DFT results

Calculations on tetragonal Zr2Pt2GaSb (I-42d) with PBEsol (remark: doubtful) yield an electron effective mass m* of 0.93 m₀.